[DFT-PBEsol] O4 Si1 W1 in I-4m2 (remark: doubtful: the cell and its end members may not have kept one structure): energy of mixing from WO2 and SiO2 in the I41/amd structure = 258.6 meV/atom
[SOGGA11] O8 Si3 W1 in C222 (remark: doubtful: the cell and its end members may not have kept one structure): energy of mixing from WO2 and SiO2 in the I41/amd structure = 249.6 meV/atom